rev-vdW-DF2 gives the band of the O-H stretch of weakly hydrogen-bonded OH bonded to Si (one mode per cell) at the reacting site after the step O-H* + Hf(MeCp)2Me(OMe) → O-Hf(MeCp)Me(OMe)* + MeCpH on α-cristobalite SiO2(101) slab bearing 4.9 single silanols (≡Si-OH) per square nanometer of surface (supercell cross-section 1.6 nm²) (remark: the product may have lower forms) an avg. bond length (stretching bonds) of 0.977 Å.